Simulation summary

According to GGA-PBEsol, La2PtPd2 [Immm] (remark: without LO-TO splitting) has a highest Γ-point phonon frequency of 177 cm^-1.
At the GGA-PBEsol level, Ir₄CuAl₅ [P4/mmm] (remark: without LO-TO splitting) shows a highest Γ-point phonon frequency of 435 cm^-1.
According to GGA-PBEsol, Ba₂SnBi₂ [Immm] (remark: without LO-TO splitting) has a highest Γ-point phonon frequency of 111 cm^-1.
At the GGA-PBEsol level, Ti₂MoAl [P4/mmm] (remark: without LO-TO splitting) shows a highest Γ-point phonon frequency of 316 cm^-1.
According to PET-OMat-S (machine-learned potential), Cu₂CdGeSeTe₃ [Cm] (remark: without LO-TO splitting) has a highest Γ-point phonon frequency of 224 cm^-1.
According to GGA-PBEsol, ZrRuAl [Cmcm] (remark: without LO-TO splitting) has a highest Γ-point phonon frequency of 422 cm^-1.
According to PET-OMat-S (machine-learned potential), Sc3Pt4In [R-3m] (remark: without LO-TO splitting) has a highest Γ-point phonon frequency of 252 cm^-1.
According to GGA-PBEsol, VCu₂ [P6/mmm] (remark: without LO-TO splitting) has a highest Γ-point phonon frequency of 270 cm^-1.
At the GGA-PBEsol level, Nb₂W₃Mo₄ [P-3m1] (remark: without LO-TO splitting) shows a highest Γ-point phonon frequency of 254 cm^-1.
At the GGA-PBEsol level, Sc4Ru3Fe [I4/mmm] (remark: without LO-TO splitting) shows a highest Γ-point phonon frequency of 290 cm^-1.
According to GGA-PBEsol, Ge₂Si₇C [R3m] (remark: without LO-TO splitting) has a highest Γ-point phonon frequency of 733 cm^-1.
According to PET-OMat-S (machine-learned potential), ZrAl2Si [I4/mmm] (remark: without LO-TO splitting) has a highest Γ-point phonon frequency of 318 cm^-1.
According to PET-MAD-S 1.6 (machine-learned potential), Sc₄SnC₂Se [P-6m2] (remark: without LO-TO splitting) has a highest Γ-point phonon frequency of 548 cm^-1.
At the PET-OMat-S (machine-learned potential) level, La₂FePdO₆ [R-3] (remark: not the ground state; without LO-TO splitting) shows a highest Γ-point phonon frequency of 527 cm^-1.
According to SevenNet-0 (machine-learned potential), TiTaNbMo₆ [Fmm2] (remark: without LO-TO splitting) has a highest Γ-point phonon frequency of 193 cm^-1.
According to GGA-PBEsol, HfAuN [Pmmn] (remark: without LO-TO splitting) has a highest Γ-point phonon frequency of 670 cm^-1.